Simulation summary

LAK predicts that Rb$_2$PdF$_2$Br$_2$ (#25) (remark: doubtful: it includes the strain energy of another functional's geometry) has a formation enthalpy of -2.01 eV atom⁻¹.

PBEsol predicts that CoCu$_3$ (#166) has a formation enthalpy of 0.08 eV atom⁻¹.

PBEsol predicts that ScSeCl (F-43m) has a formation enthalpy of -1.63 eV atom⁻¹.

PBEsol predicts that HfSnO$_4$ (#65) (remark: doubtful: the pseudopotential, basis or grid may have caused an error) has a formation enthalpy of -2.70 eV atom⁻¹.

r²SCAN+D3(BJ)-ATM gives K$_2$WO$_2$F$_4$ (#12) a formation enthalpy of -2.77 eV atom⁻¹.

PET-MAD-S 1.6 (machine-learned potential) predicts that LiCaSb (#129) has a formation enthalpy of -1.09 eV atom⁻¹.

PET-MAD-S 1.6 (machine-learned potential) predicts that Pd$_7$Hg (#225) has a formation enthalpy of -0.06 eV atom⁻¹.

PBEsol gives Ga4SiGe3P4 (Cm) a formation enthalpy of -0.23 eV atom⁻¹.

LDA gives Rb$_2$CsTcO$_4$ (#82) (remark: doubtful: it includes the strain energy of another functional's geometry) a formation enthalpy of -1.81 eV atom⁻¹.

HSE06 gives Sr$_2$SnSiGe (#6) a formation enthalpy of -0.50 eV atom⁻¹.

PBEsol predicts that LaTaAs2 (R-3m) has a formation enthalpy of -0.87 eV atom⁻¹.

r²SCAN+rVV10 predicts that ordered Hf$_{0.5}$Zr$_{0.5}$Se$_2$ (#12) has a formation enthalpy of -1.56 eV atom⁻¹.